- rhombohedral CoFe₆ (R-3m): DFT-r2SCAN Fe–Fe nearest-neighbor distance 2.42 Å, NN Fe–Co separation 2.45 Å